Calculated properties

| formula | space group | case | method | result |
|---|---|---|---|---|
| hafnium zirconium oxide HfZrO4 | No. 65 | - | PBEsol | calculated density 7.336 g/cm³; mean nearest-neighbour (NN) spacing 2.086 angstrom; lattice parameter along the a axis 6.837 angstrom; lattice constant b 6.849 angstrom; unit cell dimension c 3.226 angstrom; d_min(Zr–any atom) 2.095 angstrom |
| tungsten telluride WTe2 | - | 2D sheet, +3% uniaxial strain along a shortest lattice vector | HSE06@PBE | VBM depth below vacuum 4.80 eV |